Computed values

DFT-r2SCAN predicts that trigonal B4CaNi6 [P-3m1] has a CIE L* of 74, a CIE a* of -1, a yellowness (b*) of 7 and a C* value in CIELAB color space of 7.